r2SCAN+rVV10 with HSE06 band edges gives I-42d CuInTe2(001) on P4/nmm SrTiN2(001) an E_v(CuInTe₂) - E_v(SrTiN₂) of 0.251 eV and an E_c(CuInTe₂) - E_c(SrTiN₂) of -0.835 eV.
r2SCAN+rVV10 with HSE06 band edges gives a Zr(0001)/NbBO₄(100) stack (remark: this method failed a lab check: a barrier's change between two metals on one substrate) a Schottky barrier to the conduction band of 0.437 eV and a Schottky barrier to the valence band of 3.87 eV.
r2SCAN+rVV10 predicts that Li(111)/Ir(111), lattice match 3 has a work of separation of 3.34 J/m², a shortest nearest-neighbour distance across the interface of 2.59 Å and a contact potential difference Φ(Li) − Φ(Ir) of -2.72 eV.
HSE06 + spin-orbit coupling predicts that InₓGa₁₋ₓAs (x = 0.375)/In₀.₅Al₀.₄₃₇₅Ga₀.₀₆₂₅As, coherently strained to (001)-oriented In₀.₃₇₅Al₀.₆₂₅As has an E_c(In₀.₅Al₀.₄₃₇₅Ga₀.₀₆₂₅As) - E_c(In₀.₃₇₅Ga₀.₆₂₅As) of 0.394 eV, an E_v(In₀.₃₇₅Ga₀.₆₂₅As) - E_v(In₀.₅Al₀.₄₃₇₅Ga₀.₀₆₂₅As) of 0.221 eV, a calculated bandgap of In₀.₃₇₅Ga₀.₆₂₅As of 0.726 eV and a calculated bandgap of In₀.₅Al₀.₄₃₇₅Ga₀.₀₆₂₅As of 1.34 eV.